DFT results

Calculations on Sr2Zn5Ga3 (P-4m2, tetragonal) with r2SCAN yield a mass density of 5.86 g/cm3, a formation energy ΔEcp relative to the most competing phases of 45 meV per atom, an E_coh of 2.30 eV/atom and a DOS at the Fermi level of 0.43 per eV per atom.